crystal  space group  system  functional  remark  result
otherwise hydrogen-covered germanium (001)-(2×1) surface  -  reaction AlCl3(g) → AlCl2* + Cl* (dissociative adsorption) at the two atoms of one dimer (bare Ge and bare Ge), 2.56 nm² cell  rev-vdW-DF2//r2SCAN+rVV10  not checked against measurements  adsorption energy before reaction (negative if bound) -1.52 eV; reaction energy from separated reactants to product -1.09 eV
polar Pca2₁ phase of Hf₀.₅Zr₀.₅O₂ with 12.5 cat.% Y and F on 6.25% of anion sites  -  stress-free, one quasi-random Hf14Zr14Y4O60F4 cell, single domain, axis 1 the long one and 3 along the polarization as counted from fluorite  HSE  not checked against measurements  C44 86 GPa; C55 76 GPa; C66 111 GPa
orthorhombic iridium monosilicide (IrSi)  Pnma  solute Ag atoms, rich limits set by the pure elements or spontaneous vacancies, ignoring other compounds  optB86b-vdW on r2SCAN geometries  not checked against measurements  Ir-rich equilibrium activation enthalpy of interstitial diffusion, with its most stable site as the zero of energy 2.79 eV; Si-rich equilibrium activation enthalpy of interstitial diffusion, with its most stable site as the zero of energy 4.08 eV
Ge segregated at the Σ3 (112)[11̄0] symmetric tilt grain boundary in fcc Cu  -  one solute atom per 0.63 nm²  r²SCAN  not checked against measurements  E(solute at its most stable site on either fracture surface) − E(solute on a substitutional site in bulk Cu) -0.91 eV
amorphous In-Ga oxide (In:Ga = 2:1)  -  O atom (bonded to 2 In and 1 Ga; 2.57 Å from the defect) at interstitial H (charge -1; as H on metal; nearest metals In at 1.9 Å, In at 1.9 Å, Ga at 2.6 Å, In at 3.2 Å and Ga at 3.3 Å)  r²SCAN  such values missed their lab check; a learned potential made the glass; usually not the lowest form at this charge; includes a lasting rearrangement of the glass  ¹⁷O quadrupolar coupling constant C_Q 5.16 MHz; quadrupolar asymmetry parameter ηQ 0.45
alpha-quartz SiO₂(101̄0) carrying 7.6 vicinal silanols per square nanometre  -  band of the bend of OH bonded to Si (6 modes per cell) at the reacting site before the step O-H* + HfCl4 → O-HfCl3* + HCl, 1.3 nm² cell  r2SCAN+rVV10  such values missed their lab check in r2SCAN+rVV10  minimum harmonic wavenumber among the band's modes 992 cm⁻¹; harmonic vibrational frequency of the band's highest mode 1051 cm⁻¹; harmonic vibrational frequency for an electric field normal to the surface 1034 cm⁻¹; harmonic frequency for in-plane polarization 1024 cm⁻¹
ordered Hf₀.₅Zr₀.₅O₂  Pc  Hf vacancy defect, net spin 1 μB at charge -3 and 0 μB at charge -4  DD-r2SCAN  one charge is never the lowest (negative U); the carrier changes its orbital on the way; the host also self-traps holes; from an extrapolated curve; such barriers missed their lab check, and real ones can be far lower  hole capture barrier Eb (classical, CCD, initial charge state q = -4) 0.05 eV
C on Ga's site with added H near the interface of Si3N4 on the polar faces of GaN  -  5.7 Å into the GaN from interface 1, the Ga face, (0001), of GaN against Si3N4  r²SCAN  one site in one model; not checked against measurements  binding energy (positive if bound) relative to interstitial H 4.9 Å into the GaN, Fermi level at the CBM of GaN 2.48 eV